Simulation summary

[r2SCAN+rVV10] RbNaTaBr6 in #163: EFG V_zz (Br) = 20.9 ×10²¹ V/m², quadrupole asymmetry parameter for bromine = 0.35, magnitude of e²qQ/h at the Br site = 156 MHz, highest zero-field quadrupole resonance frequency of the Br nuclei = 79.8 MHz